First-principles data

DFT-r2SCAN run on hafnium silicate [I4_1/amd], Ti-H pair (Ti_Hf–H_i), charge +1, C1 symmetry finished: bond length H-O (at the defect) = 0.987 Å, distance H···O (to the nearest acceptor that the defect's H faces) = 2.02 Å, net spin moment = 0 μB
HSE06 at r2SCAN's lattice run on alpha-quartz silica [P3_221], Sn-H pair (Sn_Si–H_i), charge -1, C1 symmetry finished: bond length H-O (at the defect, 72-site cell, one k-point) = 0.988 Å, distance H···O (to the nearest acceptor that the defect's H faces, 72-site cell, one k-point) = 1.529 Å
DFT-r2SCAN run on monoclinic zirconium dioxide, Sc-H pair (Sc_Zr–H_i), charge 0, C1 symmetry finished: bond length H-O (at the defect) = 0.982 Å, distance H···O (to the nearest acceptor that the defect's H faces) = 1.84 Å, net spin moment = 0 μB
RPBE at r2SCAN's lattice run on o-hafnia [Pca2_1], H in an interstitial position, charge +1, C1 symmetry finished: bond length H-O (at the defect) = 0.980 Å, distance H···O (to the nearest acceptor that the defect's H faces) = 1.952 Å
RPBE at r2SCAN's lattice run on anatase (titanium dioxide), Al-H pair (Al_Ti–H_i), charge 0, C1 symmetry finished: bond length H-O (at the defect) = 0.980 Å, distance H···O (to the nearest acceptor that the defect's H faces) = 2.102 Å, mean distance from Al to 5 O neighbours (for the defect's Al) = 1.896 Å
PBEsol at r2SCAN's lattice run on beta-gallium(III) oxide, H-O pair (H_i–O_i), charge +1, at a 3-fold site of O, C1 symmetry finished: bond length H-O (the shortest at the defect, 80-site cell, one k-point) = 1.047 Å, distance H···O (to the nearest acceptor that the defect's H faces, 80-site cell, one k-point) = 1.434 Å, bond length O-O (at the defect, 80-site cell, one k-point) = 1.425 Å
DFT-r2SCAN run on rutile tin dioxide, vacancy-H pair (V_Sn–H_i), charge -3, C1 but nearly Cs symmetry (remark: further local modes may be missing) finished: bond length H-O (at the defect) = 0.982 Å, distance H···O (to the nearest acceptor that the defect's H faces) = 2.358 Å, net spin moment = 0 μB
DFT-r2SCAN run on α-Al2O3 [R-3c], Cl on O's site next to interstitial H, charge +2, C1 symmetry finished: bond length H-O (at the defect) = 0.987 Å, distance H···O (to the nearest acceptor that the defect's H faces) = 1.734 Å, net spin moment = 0 μB
RPBE at r2SCAN's lattice run on HfZrO4 [Pc], Sc on Hf's site next to interstitial H, polar orthorhombic phase, Hf and Zr in alternate (001) planes, charge 0, C1 symmetry finished: bond length H-O (at the defect) = 0.977 Å, distance H···O (to the nearest acceptor that the defect's H faces) = 2.045 Å
DFT-r2SCAN run on B4 zinc oxide, Ag-H pair (Ag_Zn–H_i), charge 0, Cs symmetry finished: bond length H-O (at the defect) = 0.981 Å, net spin moment = 0 μB
HSE06 at r2SCAN's lattice run on IGZO [P2/m], H-O pair (H_i–O_i), Ga and Zn ordered in rows, charge +1, C1 symmetry finished: bond length H-O (at the defect) = 0.984 Å, distance H···O (to the nearest acceptor that the defect's H faces) = 1.758 Å, bond length O-O (at the defect) = 1.420 Å
PBEsol at r2SCAN's lattice run on cubic indium(III) oxide, Ga-H pair (Ga_In–H_i), charge +1, C1 symmetry finished: bond length H-O (at the defect) = 1.005 Å, distance H···O (to the nearest acceptor that the defect's H faces) = 1.715 Å